DFT results

C6H8N2O4 (space group P2_1/c) by HSE06+D3(BJ) → calculated band gap 4.6 eV
CeRu2BP (space group Cmcm) by r²SCAN → cell volume per atom 15 Å3/atom
MoNb3CrN5 (space group Imm2) by r²SCAN → mean density of states in a window of roughly ±0.2 eV centred on E_F 0.392 states/eV per atom, spin polarization around the Fermi energy 15.05 %, highest spin moment of any atom 2.806 μB
Pt3Au2Ga2 (space group R-3m) by HSE → lowest optical phonon frequency at Γ (imaginary shown as negative) 63.08 1/cm
ZrS3 (space group Cmcm), under uniaxial strain of +1.5% in the [001] direction by GFN1-xTB (tight binding) (remark: doubtful: it relaxed to a cell whose proportions differ from the given one's by over 8%) → cell volume per atom 19 Å3/atom
HfZrB (space group P2_1/m), ordered P21/m structure with 64% unlike-atom pairs by r²SCAN → calculated density 9.370 g/cm^3, average distance from each atom to its closest neighbor 2.478 angstrom, a-axis length 5.518 angstrom, lattice constant b 3.180 angstrom, length of lattice vector c 11.48 angstrom, lattice parameter β (conventional cell) 99.04 degrees
Ag2CuAl3 (space group P3m1) by r²SCAN → calculated density 6.423 g/cm^3, average distance from each atom to its closest neighbor 2.684 angstrom, a-axis length 2.874 angstrom, length of lattice vector c 13.02 angstrom, average first-shell bond length around the Al site 2.795 angstrom
BeAg2F4 (space group I-42m) by GGA-PBEsol (remark: doubtful) → directionally averaged hole effective mass (harmonic mean) 2.268 m_e